First-principles data

crystal	symmetry	method	remark	net magnetic moment μ [μB per atom]
rhombohedral Cu4MgSc4Ti2S12	No. 166	r2SCAN meta-GGA	the magnetic order is undecided	0.06
La3InO6	Ia-3	r2SCAN meta-GGA	-	0.00